First-principles data

| compound | symmetry | system | functional | remark | result |
|---|---|---|---|---|---|
| Si | - | O_i–Te_Si, net spin 1 μB at charge +1 and 0 μB at charge 0 | r²SCAN | depends on the cell's size; such barriers missed their lab check, and real ones can be far lower | ΔEb for e⁻ capture (Marcus), initial charge state +1 0.12 eV |
| Ag | Fm-3m | isolated 0.71 nm thick (111) slab, 3 atomic layers, with 6.9 N atoms/nm² adsorbed in an ordered layer on the top face, 300 K, current along [10-1], by projection on atomic spheres | r²SCAN | magnetic here, unlike the bulk, perhaps spuriously; the adsorbed layer is unstable against desorbing as molecules | ballistic conductance fraction on the N adatoms 19.1 %; relative contribution of atomic layer 1 from the top to the ballistic conductance 22.5 %; relative contribution of atomic layer 2 from the top to the ballistic conductance 27.4 %; relative contribution of atomic layer 3 from the top to the ballistic conductance 31.0 % |
| cadmium telluride CdTe | - | H_i defect | HSE | - | closest hydrogen–tellurium distance, charge state +1 1.67 Å; closest hydrogen–cadmium distance, charge state -1 1.96 Å |
| a-CaMgSi2O6 | - | one H2 molecule, at one cell's bottleneck, in a ring of 1 Mg, 4 Si and 5 O atoms, centred 1.88 Å from the nearest atom of the undisturbed glass, closest contact H to Mg 1.98 Å, at the transition state | r2SCAN+rVV10 | a learned potential made the glass; bonds of the glass change; a lower path may be missing | highest harmonic frequency of the guest (host atoms fixed) 4340 1/cm; 2nd highest harmonic vibrational wavenumber of the guest in the rigid glass 1060 1/cm; rigid-host harmonic frequency ω of guest mode 3 (in descending order of frequency) 1010 1/cm; 4th highest guest harmonic frequency in the frozen-host approximation 840 1/cm; 5th highest guest harmonic frequency in the frozen-host approximation 660 1/cm |
| H3PO4-induced splitting of SiF3-OSiF3 (SiO2 model cluster) at its Si–O bond under aqueous conditions | - | 3 further explicit waters, etchant at 1 mol/L, an alternative to the lowest path found, associative path | PBE0-D3(BJ)/SMD//B3LYP-D4 | this method missed its lab check | activation free energy at 25 °C (largest rise from the reactants or any earlier minimum) 44.4 kJ/mol |
| Ga dangling bond (backed by two As and one O) with Ge in place of the Ga near the interface of Al2O3 on cation-terminated In0.5Ga0.5As(001) | - | 0.4 Å into the In0.5Ga0.5As from interface 1, the upper cation-terminated (001) face of In0.5Ga0.5As against Al2O3 | HSE | one site in one model; shallow levels aren't counted | equilibrium defect charge state across the full band gap of In0.5Ga0.5As 0.00 e |
| single Nb dopant replacing a host atom 3.6 Å under the Cu(100) surface | - | - | r2SCAN+rVV10 on rescaled rev-vdW-DF2 geometries | the same calculation in rev-vdW-DF2 missed its lab check on pure metals | reaction energy ΔE for host + Nb(s) → Nb-substituted host + Cu(s) 1.34 eV; segregation energy E_seg with respect to the same type of site at a depth of 5.4 Å (negative if this site is favoured) 0.10 eV |
| Ge | - | Pt_Ge defect, at the measured lattice, charge +1, spin 1/2, about C3v symmetry, nucleus: Ge with 4 Ge at 2.45 Å, 7.97 Å from the atom with the most spin, mean of 3 alike | DD-PBE0 on HSE06 geometries | sensitive to the k-mesh | atomic spin population (Voronoi partitioning) 0.013 electrons |
| β-Si3N4 | - | Si_N–Hf_Si, charge 0, spin 1/2, on the N site with 3 Si at a mean 1.74 Å, about C1 symmetry, nucleus: Si with 4 N at 1.71 to 1.76 Å, 3.49 Å from the atom with the most spin | PBEsol on HSE06 geometries | - | atomic spin population (Voronoi partitioning) 0.003 electrons |
| (0001)-oriented SiO2 in the α-quartz phase with an uncovered, siloxane-bridged surface | - | reaction NH3 → NH2* + H* (dissociative adsorption), 1.44 nm² cell | HSE06-D3(BJ)//r2SCAN+rVV10 | not checked against measurements | E(pre-reaction complex) − E(surface) − E(gas-phase reactant) -0.18 eV; reaction energy from the separated reactants to the product, at the best site found -0.24 eV |
| SiMe4 adsorbed on bare bixbyite In2O3(111) | - | coverage 0.56 per nm², reacted: split into SiC3H9 (on O) and CH3 (on O), 1 Si-C bond opened | r2SCAN+rVV10 | not checked against measurements; electrons probably enter the slab's conduction band, so it's sensitive to the cell and method; other products may be lower | reactive adsorption energy relative to the gas-phase molecule (negative = exothermic) -0.47 eV |
| Y-doped tetragonal (P42/nmc) HfO2 with Y on 6.25% of cation sites and compensating vacancies on 1.56% of O sites | - | clamped to the polar phase's (111) plane at -2% biaxial strain, in its own lowest orientation, one quasi-random Hf30Y2O63 cell | r2SCAN+rVV10 | this method missed its lab check; the tetragonal cell is distorted, and is tetragonal only on average | energy relative to the polar orthorhombic Pca2_1 film 19.3 meV per formula unit |
| monoclinic HfO2 | P21/c | Al on Hf's site next to Sn on Hf's site, in its lowest form at each charge | r²SCAN | not checked against measurements | relaxation volume for q = -3, EF at the VBM 14.1 Å³; V_rel (q = -3, EF = CBM) 11.5 Å³; strain derivative of the defect formation energy, dE_f/dε, for biaxial tension in the (001) plane, q = -3, EF at the VBM -152 meV/%; formation energy change per unit tensile strain under [100] uniaxial stress, q = -3, EF at the valence band maximum -212 meV/% |
| AlH3 surface species on a NiAl(100) slab with aluminum termination | - | - | rev-vdW-DF2 | this method missed its lab check | surface binding energy of the adsorbate, Eb (negative if bound) -2.88 eV; formation energy relative to Al(s) and H2(g) -1.50 eV |
| HI* + O* → OH* + I* on the mixed silicon–titanium-terminated (0001) surface of Ti5Si3 | - | - | RPBE//rev-vdW-DF2 | the program warned about an electronic state; an adsorbed atom has sunk below the surface; the barrier may be far too high, as the path may not begin at the reactant's lowest pose | activation energy Ea (reference: reactants adsorbed separately) 0.29 eV |
| gaseous P(NH2) | - | name: amidophosphorus | binary-encounter-Bethe (BEB) theory on G0W0 levels//ωB97X-D3(BJ) | not checked against measurements; a ground state's spin is unsure | total electron ionization cross section at 50 eV 6.69 Å²; total electron ionization cross section at 70 eV 6.80 Å²; total electron ionization cross section at 100 eV 6.41 Å²; total electron ionization cross section at 200 eV 4.87 Å²; total electron ionization cross section at 500 eV 2.76 Å²; total electron ionization cross section at 1000 eV 1.65 Å² |
| Co/Pt(111) (single adatom, 1.5% biaxial compression) | - | - | transition-state theory on PBEsol with r2SCAN+rVV10's prefactor | not checked against measurements | Γ_hop per path in the easiest direction at 25 °C 3.6e+08 s⁻¹; Γ_hop per path in the easiest direction at 100 °C 2.1e+09 s⁻¹; Γ_hop per path in the easiest direction at 250 °C 1.5e+10 s⁻¹; Γ_hop per path in the easiest direction at 400 °C 4.5e+10 s⁻¹ |
| Al(CH3)3I adsorbed on Al/Cu-terminated η2-CuAl(001) (axes b < c < a) | - | - | optB88-vdW//rev-vdW-DF2 | the same calculation in rev-vdW-DF2 missed its lab check | formation energy ΔEf with respect to solid aluminum and gaseous CH4, HI and H2 -1.06 eV |
| rhombohedral LaAlO3 | R-3c | Sr_La–Sr_La, charge 0, atom: Sr with 12 O at 2.58 to 2.90 Å and 2 Al at 3.23 to 3.24 Å, part of the defect | r²SCAN | - | ground-state Bader charge of Sr 1.61 e |
| SiO2 on the polar faces of GaN | - | O vacancy with added H (charge +1; 0.9 Å into the amorphous SiO2 from the interface at the Ga face (0001) of GaN; nearest its centre are H at 0.0 Å, Si at 1.6 Å and Ga at 1.9 Å) in a stack | PBEsol on HSE06 geometries | atoms' shifts narrowly missed their lab check; one small model of the interface | initial-state Si 2p XPS shift produced by the defect at a single atomic site 3.4 Å from its center 0.47 eV; initial-state O 1s XPS shift produced by the defect at a single atomic site 3.5 Å from its center 0.49 eV; initial-state N 1s XPS shift produced by the defect at a single atomic site 3.7 Å from its center 0.60 eV; initial-state O 1s XPS shift produced by the defect at a single atomic site 3.8 Å from its center 0.31 eV |
| tetragonal SrTiO3 | I4/mcm | Na on Sr's site next to Na on Sr's site, charge -1, spin 1/2, about C1 symmetry, nucleus: O with 2 Ti at 1.90 to 1.98 Å and 2 Sr at 2.69 to 2.73 Å, 2.72 Å from the atom with the most spin, mean of 2 alike | DD-PBE0 on HSE06 geometries | this charge is never the stable one; some of the distortion may be the host's own; the sign means little, as η is near 1 | ¹⁷O CQ -1.28 MHz |
| surface step Hf(N(CH3)2)2(NH3)* → Hf(N(CH3)2)2* + NH3*, HfN(100), Hf/N termination | - | - | rev-vdW-DF2 | this method missed its lab check; only an estimate, as no saddle converged | activation energy (Ea) relative to the adsorbed reactant state 0.88 eV |
| Ge–Si bond cleavage in GeH2(SiH3)-SiH3 (a cluster model of SiGe) by OH⁻ in aqueous solution | - | 6 further explicit waters, etchant at 1 mol/L, direct path with no adduct | ωB97M-V/C-PCM//B3LYP-D4 | this method missed its lab check; ωB97M-V's barriers for Ge and SiGe are far above those from measured etch rates | activation free energy at 25 °C (largest rise from the reactants or any earlier minimum) 121.3 kJ/mol; log10 k (Eyring, per bond, k in s⁻¹, 25 °C, 1 M etchant) -8.5 |
| In-Ga-O in the amorphous phase (In:Ga at. ratio 3:1) | - | In atom (bonded to 5 O; 2.76 Å from the defect) at an O vacancy (charge 0; the missing O was bonded to 3 In and 1 Ga; nearest metals In at 1.5 Å, In at 2.4 Å, Ga at 2.5 Å, In at 2.6 Å and In at 2.8 Å) | LAK on r2SCAN geometries | such values missed their lab check, which had only other elements; a learned potential made the glass; it may ionize in a larger cell; includes a lasting rearrangement of the glass; the sign means little, as η is near 1 | ¹¹⁵In quadrupolar coupling constant C_Q -137 MHz |